When Ti₄CuH₅ (I4̄m2, tetragonal) is calculated with DFT-r2SCAN, the formation energy from the elements is -0.41 eV atom⁻¹.
We ran r2SCAN+rVV10 on Cs₂CdI₂Cl₂ (I4/mmm, tetragonal) and found that its D_calc is 4.40 g cm⁻³, its energy relative to competing phases is -18 meV atom⁻¹ and its energy of cohesion is 2.90 eV atom⁻¹.